Calculated properties

InGaZnO4 (amorphous, quench rate = 3 K/ps), In atom (with a share of the trapped electrons; neighbours O at 2.17, 2.20 and 2.31 Å; nearest metal In at 3.01 Å; 1.66 Å from the defect) at an O vacancy (charge 0; the missing O was bonded to 3 In; nearest metals In at 1.7 Å, In at 2.1 Å, In at 2.4 Å, Ga at 2.9 Å and Ga at 3.5 Å) by HSE06 ΔSCF on r2SCAN geometries (remark: not checked against measurements; a learned potential made the glass) → In 3d core-level binding energy shift relative to the In average in the defect-free film -0.20 eV
amorphous InGaZnO_x (In/Ga/Zn molar ratio 4/2/3), nearest metal to an H on metal at an O vacancy holding two H (charge +2) by LAK ΔSCF on r2SCAN geometries (remark: not checked against measurements; a learned potential made the glass; without the cell's charged background, about 0.2 eV higher per unit of positive charge) → In 3d binding energy minus its mean value in the defect-free film (averaged over 4 In sites) 0.14 eV, min. ΔBE(In 3d) (4 In sites, vs. mean In BE of the defect-free film) -0.16 eV, maximum ΔE_B(In 3d) over 4 In-occupied sites, referenced to the mean for In in the defect-free film 0.41 eV
amorphous InGaZnO_x (In/Ga/Zn molar ratio 2/1/1), nearest metal to an H on metal at an O vacancy holding two H (charge 0) by HSE06 ΔSCF on r2SCAN geometries (remark: not checked against measurements; a learned potential made the glass; some sites include a lasting rearrangement of the glass) → maximum ΔE_B(In 3d) over 5 In-occupied sites, referenced to the mean for In in the defect-free film 0.68 eV, In 3d ΔBE spread (1σ over the 5 selected sites that are In) 0.22 eV
amorphous InGaZnO_x (In/Ga/Zn molar ratio 2/2/1), In atom (with a share of the trapped electrons; neighbours O at 2.10, 2.12, 2.32 and 2.40 Å; nearest metal In at 2.77 Å; 2.47 Å from the defect) at interstitial H (charge -1; as a hydroxyl; nearest metals In at 2.5 Å, In at 2.7 Å, Ga at 2.8 Å, In at 2.8 Å and In at 2.9 Å) by HSE06 ΔSCF on r2SCAN geometries (remark: not checked against measurements; a learned potential made the glass; metals trap two of the electrons, and in HSE06 such forms are almost never as stable as charge +1; without the cell's charged background, about 0.2 eV higher per unit of positive charge) → In 3d core-level binding energy shift relative to the In average in the defect-free film -0.37 eV
amorphous InGaZnO_x (In/Ga/Zn molar ratio 10/1/1), In atom (with a share of the trapped electrons; neighbours O at 2.16, 2.22, 2.31 and 2.41 Å; nearest metal In at 3.19 Å; 1.85 Å from the defect) at an O vacancy (charge 0; the missing O was bonded to 3 In; nearest metals In at 1.9 Å, In at 2.0 Å, In at 2.3 Å, In at 3.5 Å and In at 3.8 Å) by r2SCAN ΔSCF (remark: not checked against measurements; a learned potential made the glass; it may ionize in a larger cell) → In 3d core-level binding energy shift relative to the In average in the defect-free film -0.36 eV
CuAu-I ordered InGaAs2 (P-4m2), Zn on Ga's site, In and Ga in alternate (001) planes (the real alloy is mostly random), charge -1, atom: In with 4 As at 2.60 to 2.64 Å, 4.1 Å from the defect by PBEsol ΔSCF on r2SCAN geometries (remark: such values missed their lab check, which had only other elements; one k-point can split like atoms by about 0.3 eV) → ΔBE(In 3d) vs. defect-free bulk -0.24 eV
amorphous In-Ga-Zn oxide (In:Ga:Zn = 5:1:3), In atom (neighbours O at 2.10, 2.10, 2.13, 2.22 and 2.23 Å; H at 2.02 Å; nearest metal Zn at 3.26 Å; 2.02 Å from the defect) at interstitial H (charge -1; as H on metal; nearest metals In at 2.0 Å, In at 2.0 Å, Zn at 2.4 Å, Zn at 2.8 Å and In at 3.6 Å) by HSE06 ΔSCF on r2SCAN geometries (remark: not checked against measurements; a learned potential made the glass; usually not the lowest form at this charge; without the cell's charged background, about 0.2 eV higher per unit of positive charge) → In 3d core-level binding energy shift relative to the In average in the defect-free film -0.40 eV
amorphous In-Ga mixed oxide with a molar In-to-Ga ratio of 1:1, In atom (with a share of the trapped electrons; neighbours O at 2.18, 2.22, 2.34, 2.35 and 2.51 Å; nearest metal Ga at 3.11 Å; 2.2 Å from the defect) at an O vacancy holding one H (charge -1; as H on metal; the missing O was bonded to 1 In and 2 Ga; nearest metals Ga at 1.9 Å, Ga at 2.0 Å, In at 2.2 Å, In at 3.1 Å and Ga at 3.2 Å) by HSE06 ΔSCF on r2SCAN geometries (remark: not checked against measurements; a learned potential made the glass; it may ionize in a larger cell; metals trap two of the electrons, and in HSE06 such forms are almost never as stable as charge +1; without the cell's charged background, about 0.2 eV higher per unit of positive charge) → In 3d core-level binding energy shift relative to the In average in the defect-free film -0.98 eV
amorphous-phase In2O3, In atom (with a share of the trapped electrons; neighbours O at 2.13, 2.19, 2.28 and 2.61 Å; nearest metal In at 3.04 Å; 1.51 Å from the defect) at an O vacancy (charge 0; the missing O was bonded to 3 In; nearest metals In at 1.5 Å, In at 1.8 Å, In at 3.0 Å, In at 3.6 Å and In at 3.7 Å) by r2SCAN ΔSCF (remark: not checked against measurements; a learned potential made the glass) → In 3d core-level binding energy shift relative to the In average in the defect-free film -0.12 eV
amorphous In-Zn mixed oxide with a molar In-to-Zn ratio of 2:1, In atom (with a share of the trapped electrons; neighbours O at 2.20, 2.21, 2.26 and 2.32 Å; nearest metal In at 3.08 Å; 5.86 Å from the defect) at interstitial H (charge -1; as a hydroxyl; nearest metals Zn at 2.6 Å, In at 2.7 Å, In at 2.8 Å, Zn at 2.9 Å and In at 3.1 Å) by LAK ΔSCF on r2SCAN geometries (remark: not checked against measurements; a learned potential made the glass; it may ionize in a larger cell; metals trap two of the electrons, and in HSE06 such forms are almost never as stable as charge +1; without the cell's charged background, about 0.2 eV higher per unit of positive charge) → In 3d core-level binding energy shift relative to the In average in the defect-free film -0.25 eV
amorphous In-Ga mixed oxide with a molar In-to-Ga ratio of 3:1, In atom (neighbours O at 2.17, 2.19, 2.22, 2.23, 2.23, 2.41 and 2.44 Å; nearest metal In at 3.26 Å; 2.81 Å from the defect) at interstitial H (charge +1; as a hydroxyl; nearest metals In at 2.7 Å, In at 2.8 Å, In at 2.8 Å, Ga at 3.0 Å and In at 3.2 Å) by r2SCAN ΔSCF (remark: not checked against measurements; a learned potential made the glass; includes a lasting rearrangement of the glass; without the cell's charged background, about 0.2 eV higher per unit of positive charge) → In 3d core-level binding energy shift relative to the In average in the defect-free film -0.04 eV
amorphous InGaZnO_x (In/Ga/Zn molar ratio 1/3/2), In atom (with a share of the trapped electrons; neighbours O at 2.10, 2.13, 2.21 and 2.39 Å; nearest metal In at 2.90 Å; 1.77 Å from the defect) at an O vacancy holding one H (charge -1; as H on metal; the missing O was bonded to 2 In and 1 Ga; nearest metals In at 1.4 Å, In at 1.8 Å, Ga at 2.3 Å, Zn at 3.4 Å and Zn at 3.4 Å) by r2SCAN ΔSCF (remark: not checked against measurements; a learned potential made the glass; metals trap two of the electrons, and in HSE06 such forms are almost never as stable as charge +1; without the cell's charged background, about 0.2 eV higher per unit of positive charge) → In 3d core-level binding energy shift relative to the In average in the defect-free film -0.31 eV